1. LaCoAs2 (space group P4/nmm, no. 129), (101) slab, 10.9 Å slab: r2SCAN (remark: doubtful) specific surface energy 0.83 J/m²
2. Hg4SSe3 (space group Pmn21), P substituting for Se (site 2 of 2), 1 in 12: r2SCAN (remark: doubtful) total spin moment m_s of the cell 0.499 Bohr magnetons, highest spin magnetic moment among all atomic sites 0.076 Bohr magnetons
3. As2OS2 (space group C2/m, no. 12): PBEsol+D3(BJ) (remark: doubtful: it includes the strain energy of another functional's geometry) E_form -0.49 eV atom⁻¹
4. AgIn5S4Se4 (space group P-42m), Zr substituting for In (next to 2 S and 2 Se), 1 in 10: HSE06 calculated HOMO-LUMO gap 0.000 eV
5. ordered YAs0.75Sb0.25 (space group Cmmm, no. 65), tellurium at the antimony position, on 1 of 4 sublattice sites: r2SCAN+SOC (remark: doubtful: it includes the strain energy of another functional's geometry) substitution energy -1.03 eV
6. HfZrCoSi2 (space group C2/m, no. 12), (010) slab, 3.8 Å slab: HSE06 calculated electronic band gap 0.00 eV
7. SrMg2Bi2 (space group P-1): PBEsol calculated HOMO-LUMO gap 0.000 eV
8. ordered Ge0.5Sn0.5O2 (space group I4_1md, no. 109): WC E_form -1.58 eV atom⁻¹
9. PtTe (space group R-3m), Nb substituting for Pt, 1 in 14: r2SCAN+rVV10 density of states within about 0.4 eV of the Fermi energy 0.444 states/eV per atom
10. HfCoGe2 (space group P4/nmm): HSE06 density of states within about 0.2 eV of the Fermi energy 0.290 states/eV per atom
11. CsScCdBr6 (space group P312, no. 149), (11-20) slab, 3.5 Å slab: HSE06 calculated electronic band gap 4.55 eV
12. Mg2InBi (space group P4/mmm, no. 123), arsenic at the bismuth position, on 1 of 8 sublattice sites: r2SCAN+SOC density of states within about 0.4 eV of the Fermi energy 0.353 states/eV per atom
13. Sc3MoN4 (space group P2/c), (110) surface, 7.9 Å film: r2SCAN calculated electronic band gap 0.21 eV
14. Pb7S4Se3 (space group P1, no. 1), arsenic at the selenium position (site 2 of 3), on 1 of 6 sublattice sites: r2SCAN (remark: doubtful: it includes the strain energy of another functional's geometry) substitution energy 1.47 eV
15. Sc2SiTe (space group R-3m), P substituting for Si, 1 in 7: r2SCAN substitution energy -2.22 eV
16. GdPt2Ge2 (space group P4/nmm, no. 129), (100) slab, 6.4 Å slab: r2SCAN density of states within about 0.2 eV of the Fermi energy 0.567 states/eV per atom, highest spin magnetic moment among all atomic sites 7.164 Bohr magnetons
17. WAl5 (space group P6322), Ir substituting for Al (site 3 of 3), 1 in 30: PET-OMat-S (machine-learned potential) substitution energy -1.02 eV
18. Ta2AlC MAX phase, molybdenum at the tantalum position, on 1 of 16 sublattice sites: r2SCAN lattice parameter along the a axis 3.076 angstrom, cell parameter along the c axis 13.89 angstrom, average distance from the dopant site to its 3 nearest neighbors 2.171 angstrom, lattice volume change on a per-atom basis -0.406 %
19. HfTa2Mn3, (110) film, approx. thickness 9 Å, Co instead of the outermost Mn: PBEsol calculated electronic band gap 0.00 eV
20. Sn7Ge4Si (space group P3m1, no. 156), neutral germanium vacancy defect (site 2 of 4), 36-atom cell, μ_i = μ_i(pure element): HSE06 (remark: doubtful: it includes the strain energy of another functional's geometry) E_form 2.35 eV
21. La4Sc (space group I4/mmm, no. 139), (101) slab, 10.7 Å slab: PBEsol E_vac − E_F 2.94 eV
22. Cd2GeAs4 (space group Pnma, no. 62), tantalum at the cadmium position, on 1 of 8 sublattice sites: PBEsol (remark: doubtful) substitution energy 1.19 eV
23. Ag2Cu7Al3 (space group Imm2, no. 44), (010) slab, 5.5 Å slab: r2SCAN+D3(BJ)-ATM specific surface energy 2.05 J/m²
24. BaLaNiBiO6 (space group Cm, no. 8): PBEsol+U calculated HOMO-LUMO gap 0.106 eV
25. TaSnSSe3 (space group Pm, no. 6): r2SCAN+rVV10 density of states within about 0.2 eV of the Fermi energy 0.394 states/eV per atom
26. Mg3Ga2SnO8 (space group Cm, no. 8), neutral gallium vacancy defect (site 2 of 2), 28 atoms per supercell: HSE06 calculated widest band gap in the vicinity of the Fermi level 1.679 eV, calculated HOMO-LUMO gap 1.537 eV, total spin moment m_s of the cell 3 Bohr magnetons, highest spin magnetic moment among all atomic sites 0.814 Bohr magnetons
27. PtPdCuSn (space group I-4m2, no. 119), nickel at the platinum position, on 1 of 8 sublattice sites: r2SCAN lattice parameter along the a axis 4.053 angstrom, cell parameter along the c axis 7.438 angstrom, average distance from the dopant site to its 12 nearest neighbors 2.745 angstrom, lattice volume change on a per-atom basis -0.917 %
28. Pt2Ni (space group I41/amd), (001) surface, 11.4 Å film: r2SCAN+rVV10 specific surface energy 2.78 J/m²
29. NaO2Br (space group P21/c), (010) surface, 17.0 Å film: WC valence band maximum below the vacuum level 4.22 eV
30. LiNi2P2 (space group I4/mmm, no. 139), aluminum at the lithium position, on 1 of 5 sublattice sites: HSE06 density of states within about 0.4 eV of the Fermi energy 0.341 states/eV per atom
31. Fe3Co4 (space group I4/mmm), neutral Co-on-Fe antisite (site 1 of 2), 35-atom cell, Fe-rich: r2SCAN E_form 0.95 eV
32. Cu2HfS2Se (space group P-1), P substituting for Se, 1 in 4: r2SCAN substitution energy 1.04 eV